With optB88-vdW//rev-vdW-DF2, we obtain for the reaction RuCp(CO)2* → Ru(CO)2* + (Cp)* on Ru(10-15) (remark: the same calculation in rev-vdW-DF2 missed its lab check) a reaction barrier measured from the adsorbed reactant of 0.28 eV. Calculations on monoclinic WAs2 (C2/m) (r2SCAN-optimized geometry with lattice parameters b < c < a) with LAK + Boltzmann transport with a constant relaxation time (remark: the same calculation in r2SCAN missed its lab check on Hall coefficients for a constant mean free path; a component's sign depends on the scattering that is assumed; so anisotropic that a polycrystal's value can lie far from the mean) yield a direction-averaged ordinary low-field Hall coefficient RH at 295 K (negative for electrons) of -1.79 ×10⁻¹⁰ m³/C. With rev-vdW-DF2, we obtain for I in place of one Si atom 5.4 Å below the Si-terminated C49-TiSi2(021) surface (axes a < c < b) (remark: this method missed its lab check on pure metals; the real surface would probably be partly covered by its own adatoms) an I_Si defect formation energy with chemical potentials fixed by gas-phase HI minus ½ H2 for I and the elemental solid for Si of 3.22 eV. Calculations on an In atom (bonded to 5 O at 2.05 to 2.20 Å) in amorphous In-Zn oxide (In:Zn = 2:1) (defect-free, quenched sample 1) with HSE06 on r2SCAN geometries (remark: such values missed their lab check, which had only other elements; a learned potential made the glass) yield an indium-115 quadrupolar coupling C_Q of -224 MHz. Calculations on gaseous CH2F2 (name: difluoromethane) with binary-encounter-Bethe (BEB) theory on Hartree-Fock orbitals with an ωB97M-V threshold (remark: not checked against measurements; its ionization threshold is unsure) yield a total cross section for ionization by electron impact at 15 eV of 0.0893 Å², a total cross section for ionization by electron impact at 20 eV of 0.475 Å², a total cross section for ionization by electron impact at 30 eV of 1.75 Å², a total cross section for ionization by electron impact at 50 eV of 3.27 Å², a total cross section for ionization by electron impact at 70 eV of 3.93 Å² and a total cross section for ionization by electron impact at 100 eV of 4.23 Å². Calculations on gaseous ZrI (name: zirconium monoiodide) with ωB97X-D3(BJ) (remark: a ground state's spin is unsure) yield a Zr-I internuclear distance of 2.683 Å. With r2SCAN+rVV10, we obtain for the reaction Si-H + CH3OH → Si-OCH3 + H2 of one molecule with one Si-H bond in amorphous SiCN:H dielectric whose H atomic fraction is 39% (represented by Si36N22C28H54) (scission of one typical 1.49 Å bond, first shell of attacked Si: 1 H + 2 N + 1 C, of departing H: 1 Si) (remark: this method missed its lab check on reaction energies; the glass is a bond-switching model) a ΔrG at 25 °C and gas partial pressures of 1 bar each, with the by-product released as a gas of -0.98 eV, a ΔrG at 400 °C and gas partial pressures of 1 bar each, with the by-product released as a gas of -0.78 eV and a ΔrG at 900 °C and gas partial pressures of 1 bar each, with the by-product released as a gas of -0.58 eV. Calculations on the etch step (*N)2(*NH)Si(NH2) + HF(g) + NH3(g) → (*N)(*NH)SiF(NH2) + *NH + NH3(g) (HF breaking the Si-N back bond (to *N), with NH3 as the proton's relay) on β-Si3N4(0001) with 6.0 NH2 and 6.0 NH per nm² (1.50 nm² cell) with r2SCAN+rVV10 (remark: this method missed its lab check on barriers) yield a ΔE‡ relative to the adsorbed state of 1.69 eV and a transition-state energy vs. reactants at infinite separation of 0.46 eV. With transition-state theory on rev-vdW-DF2//r2SCAN+rVV10 (no better than guessing on published processes), we obtain for the initial uptake of MoCl5 after the inhibitor aniline (100 Pa; a full layer wherever it stays) on Mo(110) (clean) vs. a-Ta2O5 (4.7 OH nm⁻²) (10 Pa precursor partial pressure) (remark: this method missed its lab check on sticking probabilities; first steps on ideal surfaces, not a film's selectivity; one patch of a glass that a learned potential made; the limits are for a further step that takes 1 s or no time; the slab has a lower form; this approach missed its lab check on selectivity; uptake on Ta2O5 is rough) a lower limit of log10 r_uptake(Mo(110)) − log10 r_uptake(Ta2O5) at 250 °C of 2.9, a lower limit of log10 r_uptake(Mo(110)) − log10 r_uptake(Ta2O5) at 400 °C of 2.0, a lower limit of log10 r_uptake(Mo(110)) − log10 r_uptake(Ta2O5) at 550 °C of 1.4, an upper limit of log10(R_Mo(110)/R_Ta2O5) for uptake at 250 °C of 16.3, an upper limit of log10(R_Mo(110)/R_Ta2O5) for uptake at 400 °C of 13.1 and an upper limit of log10(R_Mo(110)/R_Ta2O5) for uptake at 550 °C of 12.9. Calculations on the formation of ScCl* and Cl* from adsorbed ScCl2 on (010)-oriented ScSi with Sc/Si surface termination (Miller indices for c < a < b) with optB88-vdW//rev-vdW-DF2 (remark: the same calculation in rev-vdW-DF2 missed its lab check; the program warned about an electronic state; no saddle was found on the path) yield a forward barrier on the proposed reaction coordinate, measured from the adsorbed reactant of 0.93 eV. Calculations on gaseous GaMe2(hfac) (name: (hexafluoroacetylacetonato)dimethylgallium) with binary-encounter-Bethe (BEB) theory on Hartree-Fock orbitals with an ωB97M-V threshold (remark: not checked against measurements) yield a total cross section for ionization by electron impact at 10 eV of 0.0452 Å², a total cross section for ionization by electron impact at 12 eV of 0.360 Å², a total cross section for ionization by electron impact at 15 eV of 1.25 Å², a total cross section for ionization by electron impact at 20 eV of 4.32 Å², a total cross section for ionization by electron impact at 30 eV of 11.2 Å² and a total cross section for ionization by electron impact at 50 eV of 18.8 Å². Calculations on an ordered monolayer of the alkene C12H7F17 (Si-H* + R-CH=CH2 → Si-CH2CH2R*, R = 1H,1H,2H,2H-perfluorodecyl) on H-capped Si(111) (every first-layer Si bearing a single H) (surface density 2.23 molecules per nm², 2 in each cell) with rev-vdW-DF2 (remark: this kind of calculation missed its lab check) yield a height of the monolayer's topmost atom above that of the uncoated surface, excluding hydrogen atoms of 11.4 Å.